compound & space group & case & theory & remark & result \\
\hline
Ni5ZrO4(BO3)2 & Pnma & - & r2SCAN+U, over all directions & - & m_e* 8.19 mₑ \\
dehydroxylated pyrophyllite (Al₂Si₄O₁₁) & P1̄ & - & r2SCAN+rVV10 & - & static k value 4.8 \\
Hf₂Ti₂N₃(311̄) surface & C2/m & - & PET-MAD, on structures that it relaxed and DFT didn't & on (31−1), next to Hf and Ti & machine-learned force field (MLFF) energy of side-by-side H₂ dissociation products at MLFF-optimized geometries -0.67 eV \\
Hf2CuSi2 & C2/m & (112) surface & r²SCAN & - & specific surface energy 1.92 J m-2 \\